Task: estimate the r2SCAN result for neutral V_{As} (next to 1 As, 2 Au and 1 Ni) in NiAu3As8 (space group R-3, no. 148) (24-atom simulation cell).
Answer: DOS within ~0.4 eV of EF 0.409 states/eV per atom

Task: estimate the HSE12s result for a (110)-oriented surface of MoNiCu2 (space group P4mm, no. 99) (d_slab = 5.5 Å).
Answer: calculated bandgap 0.00 eV

Q: What does PBEsol give for a 2D sheet of Mo4S5Se2Te (remark: doubtful)?
A: The CBM depth below vacuum is 3.69 eV.

Q: What does PBEsol give for ZnAl2Se4 (space group Fd-3m, no. 227)?
A: The calculated bandgap is 1.49 eV.
In experiments on ZnAl2Se4 (I-4), the band gap is 3.5 eV (single crystal, 298 K).

Task: estimate the r2SCAN result for a (010)-oriented surface of Ni7Zn3 (space group C2/m, no. 12) (d_slab = 5.4 Å) (remark: doubtful).
Answer: E_surf 2.09 J m-2

Q: What does r2SCAN give for Lu substituting for Sr in SrCaTe4 (space group P4/nbm) (12.5% Lu)?
A: The calculated largest eigenvalue gap in the neighborhood of the Fermi level is 0.438 eV and the calculated gap between the highest occupied and lowest unoccupied levels is 0.000 eV.

Task: estimate the LDA (VWN) result for the (0001) surface of MoPd2 (space group R-3m) (13.5 Å film).
Answer: DOS within ~0.2 eV of EF 1.109 states/eV per atom

Task: estimate the PBEsol result for a (101)-oriented surface of Sr2YCu3O6 (space group P4/mmm, no. 123) (d_slab = 10.7 Å) (remark: doubtful).
Answer: DOS within ~0.2 eV of EF 0.297 states/eV per atom

Task: estimate the r2SCAN+SOC result for a neutral B interstitial in BaRuRhP2 (space group I-4m2) (25-atom cell, from the pure elements) (remark: doubtful: it includes the strain energy of another functional's geometry).
Answer: formation energy E_f 1.12 eV

Task: estimate the HSE06 result for a (100)-oriented surface of La2Y2Ge2O (space group I4/mmm, no. 139) (d_slab = 4.5 Å).
Answer: DOS within ~0.2 eV of EF 0.637 states/eV per atom

Q: What does PBEsol give for a (110)-oriented surface of ZrNb4Mn5 (space group P4/mmm, no. 123) (d_slab = 8.6 Å)?
A: The net spin moment is 0.36 μ_B/atom.

Task: estimate the r2SCAN+SOC result for neutral V_{Ir} in LaIr4B4 (space group P4_2/n, no. 86) (36-atom simulation cell).
Answer: DOS within ~0.4 eV of EF 0.324 states/eV per atom